DFT results

Ti5Nb2Mo5 (C2/m) / r²SCAN / net spin moment: 0.00 μB/atom
LiGeSbSe3 (P3m1) / r²SCAN+rVV10 / net spin moment: 0.00 μB/atom
KSrTa2O6 (P4/mmm) / PBEsol / net spin moment: 0.00 μB/atom
Li2Mn2(PO4)3 (P-1) / r²SCAN+U / net spin moment: 0.00 μB/atom
HfTaV4 (F-43m) / r²SCAN (remark: the magnetic order is undecided) / net spin moment: 0.32 μB/atom
Co23Rh24AuAs24 (Pm) / r²SCAN (remark: the magnetic order is undecided) / net spin moment: 0.25 μB/atom
CoP3 (Im-3) / r²SCANh / net spin moment: 0.00 μB/atom
Fe3Ni (P4/mmm) / r²SCAN / net spin moment: 2.32 μB/atom
NaBeAs (P6_3/mmc) / r²SCAN / net spin moment: 0.00 μB/atom
omega-Zr / r²SCAN / net spin moment: 0.00 μB/atom
Ge3VS8F48 (P-1) / r²SCAN+rVV10 (remark: the magnetic order is undecided) / net spin moment: 0.02 μB/atom
Ir4Si5 (P-4c2) / r²SCAN+rVV10 / net spin moment: 0.00 μB/atom
LaAu2In3 (C2/m) / r²SCAN / net spin moment: 0.00 μB/atom
ordered Hf2.5Zr2.5Ga3 (Amm2) / r²SCAN (remark: the magnetic order is undecided) / net spin moment: 0.09 μB/atom
Ce3AlC (Pm-3m) / r²SCAN / net spin moment: 0.49 μB/atom
Ag2In2SeS3 (C2) / r²SCAN / net spin moment: 0.00 μB/atom